Computed values

Li5PS4Cl2 (space group Amm2, No. 38), -1% (001) biaxial strain
functional: GLLB-SC
conduction-band effective mass: 1.19 mₑ

In4SeS3 (space group Pm, No. 6), [001]–[010] shear strain: +1.2%
functional: MS2
remark: doubtful: the k-points may have missed a band edge, or a crossing of bands
conduction-band effective mass: 0.34 mₑ

Ga3AlN4 (space group Pm, No. 6), 10 GPa
functional: GGA-PBEsol
conduction-band effective mass: 0.23 mₑ

Zr3SiO8 (space group P-43m), +3.6% uniaxial strain along [110]
functional: r²SCAN
conduction-band effective mass: 2.78 mₑ